formula  space group  functional  mean density of states in a window of roughly ±0.4 eV centred on EF [states/eV per atom]
cubic perovskite BaNbO3  Pm-3m  OFR2  0.253